Calculated properties

At the r2SCAN with spin–orbit coupling level, electrons in KLaFe(CN)6 in P-31c (remark: The electrons are so heavy that they may hop rather than move in bands, which the calculation assumes) shows a S at carrier concentration 1e+18 cm⁻³ and T = 600 K of -880 μV K⁻¹, a S at carrier concentration 1e+19 cm⁻³ and T = 600 K of -682 μV K⁻¹, a S at carrier concentration 1e+20 cm⁻³ and T = 600 K of -484 μV K⁻¹ and a S at carrier concentration 1e+21 cm⁻³ and T = 600 K of -283 μV K⁻¹.

At the r2SCAN with spin–orbit coupling level, holes in HfNi<sub>3</sub> in R-3m (remark: The undoped crystal's own electrons and holes change the coefficient by 10 μV/K or more up to 10²¹ per cm³ at 300 K, up to 10²¹ at 600 K and up to 10²¹ at 900 K, and the second set's often at heavier doping and lower temperature too. Those values, of which some even have their sign reversed, hang on the overlap, and on giving electrons and holes the same relaxation time. HSE06 gives these bands no gap) shows a S at carrier concentration 1e+18 cm⁻³ and T = 600 K of -14 μV K⁻¹, a S at carrier concentration 1e+19 cm⁻³ and T = 600 K of -14 μV K⁻¹, a S at carrier concentration 1e+20 cm⁻³ and T = 600 K of -13 μV K⁻¹ and a S at carrier concentration 1e+21 cm⁻³ and T = 600 K of 6 μV K⁻¹.